formula & symmetry & case & method & result \\
\hline
Zn$_{2}$HgBeMg$_{2}$Te$_{6}$ & C2, monoclinic & +6.75% shear strain between [100] and [010] & DFT-LDA & theoretical band gap 0.91 eV \\
Ti$_{3}$Ir$_{2}$Pt intermetallic & P4/mmm & (001)-plane biaxial strain: +1.2% & HISS+SOC & theoretical band gap 0.00 eV \\
BaRuTe & P-6m2 & - & PET-OMat-S (machine-learned potential) & G$_{H}$ 10.89 GPa; isotropic Young's modulus in the Voigt–Reuss–Hill (VRH) scheme 30.64 GPa; elastic stiffness constant C$_{11}$ 86.91 GPa; elastic stiffness constant C$_{12}$ 79.34 GPa; elastic stiffness constant C$_{13}$ 30.80 GPa; elastic stiffness constant C$_{33}$ 64.00 GPa \\
MoPt$_{2}$Ni$_{2}$ intermetallic & C2/m & - & hybrid DFT (HSE06) & volume 13.2 Å³/atom \\